First-principles data

Ba<sub>3</sub>VO<sub>5</sub> (I4/mcm, tetragonal) was studied in r2SCAN+U, where its G equals 35 GPa and its Young's modulus of elasticity equals 92 GPa. Pt<sub>2</sub>Cr<sub>3</sub>Te<sub>4</sub> (P3m1, trigonal) was studied in r²SCAN, where its G equals 12 GPa and its Young's modulus of elasticity equals 33 GPa. KDP (KH<sub>2</sub>PO<sub>4</sub>) (Fdd2, orthorhombic) was studied in r²SCAN, where its G equals 17 GPa and its Young's modulus of elasticity equals 42 GPa. Sr<sub>2</sub>Mn<sub>3</sub>ZnGe<sub>4</sub> (P-4m2, tetragonal) was studied in r²SCAN, where its G equals 48 GPa and its Young's modulus of elasticity equals 115 GPa. Os<sub>3</sub>IrB<sub>4</sub> (P-6m2, hexagonal) (without spin polarization) was studied in r²SCAN, where its G equals 193 GPa and its Young's modulus of elasticity equals 491 GPa. Nb3AlC (Cmcm) was studied in r²SCAN, where its G equals 105 GPa and its Young's modulus of elasticity equals 267 GPa. Within r²SCAN, Mn<sub>3</sub>IrH (P-4m2, tetragonal) is found to have a G of 74 GPa and a Young's modulus of elasticity of 188 GPa. Within r²SCAN, B<sub>2</sub>S (P-3m1, trigonal) is found to have a G of 114 GPa and a Young's modulus of elasticity of 277 GPa. MnPd<sub>4</sub>Ag (P4/mmm, tetragonal) was studied in r²SCAN, where its G equals 50 GPa and its Young's modulus of elasticity equals 135 GPa. Within r²SCAN, hexagonal Mn<sub>3</sub>Ga is found to have a G of 61 GPa and a Young's modulus of elasticity of 148 GPa. Within r²SCAN, lithium antimonate (LiSbO<sub>3</sub>) (Pnna, orthorhombic) is found to have a G of 71 GPa and a Young's modulus of elasticity of 177 GPa. Within r²SCAN, SrFeC (P2<sub>1</sub>/c, monoclinic) is found to have a G of 31 GPa and a Young's modulus of elasticity of 80 GPa.